Computed values

Calculations on Pd2Ca2Ge in Fdd2 (structure optimized with r2SCAN, axes chosen so that b > a > c) with HSE yield a ρλ along the a axis at constant λ of 86.3 ×10⁻¹⁶ Ω m², a (ρ₀λ)_b, constant mean free path of 67.5 ×10⁻¹⁶ Ω m², a (ρ₀λ)_c, constant mean free path of 209 ×10⁻¹⁶ Ω m² and a ρλ product (constant mean free path, from the direction-averaged conductivity) of 96.2 ×10⁻¹⁶ Ω m².
With GGA-PBEsol, we obtain for β-YAl3 in R-3m (r2SCAN structure) a ρλ along the a axis at constant λ of 19.3 ×10⁻¹⁶ Ω m², a (ρ₀λ)_c, constant mean free path of 18.0 ×10⁻¹⁶ Ω m² and a ρλ product (constant mean free path, from the direction-averaged conductivity) of 18.9 ×10⁻¹⁶ Ω m².
Calculations on BaMg2 in P63/mmc (r2SCAN structure) with GGA-PBEsol yield a ρλ along the a axis at constant λ of 18.2 ×10⁻¹⁶ Ω m², a (ρ₀λ)_c, constant mean free path of 48.5 ×10⁻¹⁶ Ω m² and a ρλ product (constant mean free path, from the direction-averaged conductivity) of 23.0 ×10⁻¹⁶ Ω m².
Calculations on Rh3ScSi7 in R-3c (geometry optimized at the r²SCAN level) with LAK yield a ρλ along the a axis at constant λ of 50.3 ×10⁻¹⁶ Ω m², a (ρ₀λ)_c, constant mean free path of 125 ×10⁻¹⁶ Ω m² and a ρλ product (constant mean free path, from the direction-averaged conductivity) of 62.8 ×10⁻¹⁶ Ω m².
Calculations on Os2LaB2 in Fddd (crystal structure from r²SCAN, cell edges a, b, c in order of increasing length) with GGA-PBEsol yield a ρλ along the a axis at constant λ of 41.6 ×10⁻¹⁶ Ω m², a (ρ₀λ)_b, constant mean free path of 20.5 ×10⁻¹⁶ Ω m², a (ρ₀λ)_c, constant mean free path of 20.0 ×10⁻¹⁶ Ω m² and a ρλ product (constant mean free path, from the direction-averaged conductivity) of 24.4 ×10⁻¹⁶ Ω m².
With r²SCAN, we obtain for Tl3Lu5 in P63/mcm (geometry optimized at the r²SCAN level) a ρλ along the a axis at constant λ of 29.3 ×10⁻¹⁶ Ω m², a (ρ₀λ)_c, constant mean free path of 28.1 ×10⁻¹⁶ Ω m² and a ρλ product (constant mean free path, from the direction-averaged conductivity) of 28.8 ×10⁻¹⁶ Ω m².
Calculations on B19 PtMo with HSE (remark: not checked against measurements) yield a ρλ along the a axis at constant λ of 9.55 ×10⁻¹⁶ Ω m², a (ρ₀λ)_b, constant mean free path of 7.91 ×10⁻¹⁶ Ω m², a (ρ₀λ)_c, constant mean free path of 25.2 ×10⁻¹⁶ Ω m² and a product of bulk resistivity and electron mean free path, averaged over current directions, with constant mean free path of 11.1 ×10⁻¹⁶ Ω m².
With r2SCAN+SOC, we obtain for CaNiGe in P4/nmm (r2SCAN structure) a ρλ along the a axis at constant λ of 9.53 ×10⁻¹⁶ Ω m², a (ρ₀λ)_c, constant mean free path of 29.7 ×10⁻¹⁶ Ω m² and a ρλ product (constant mean free path, from the direction-averaged conductivity) of 12.3 ×10⁻¹⁶ Ω m².
With LAK, we obtain for TiAl3-type Pd3Ta (remark: not checked against measurements) a ρλ along the a axis at constant λ of 13.7 ×10⁻¹⁶ Ω m², a (ρ₀λ)_c, constant mean free path of 18.1 ×10⁻¹⁶ Ω m² and a product of bulk resistivity and electron mean free path, averaged over current directions, with constant mean free path of 14.9 ×10⁻¹⁶ Ω m².
Calculations on CdPt5As in P4/mmm (geometry optimized at the r²SCAN level) with r²SCAN yield a ρλ along the a axis at constant λ of 15.4 ×10⁻¹⁶ Ω m², a (ρ₀λ)_c, constant mean free path of 15.4 ×10⁻¹⁶ Ω m² and a ρλ product (constant mean free path, from the direction-averaged conductivity) of 15.4 ×10⁻¹⁶ Ω m².
Calculations on PtMg3 in P63/mmc (geometry optimized at the r²SCAN level) with r2SCAN+SOC yield a ρλ along the a axis at constant λ of 12.1 ×10⁻¹⁶ Ω m², a (ρ₀λ)_c, constant mean free path of 14.9 ×10⁻¹⁶ Ω m² and a ρλ product (constant mean free path, from the direction-averaged conductivity) of 12.9 ×10⁻¹⁶ Ω m².
Calculations on ZrNiAl-type RuHfP with r²SCAN (remark: not checked against measurements; the phonons aren't converged; the lattice has imaginary phonons at 295 K in one or more functionals) yield a ρλ along the a axis at constant λ of 33.0 ×10⁻¹⁶ Ω m², a (ρ₀λ)_c, constant mean free path of 7.84 ×10⁻¹⁶ Ω m² and a product of bulk resistivity and electron mean free path, averaged over current directions, with constant mean free path of 15.9 ×10⁻¹⁶ Ω m².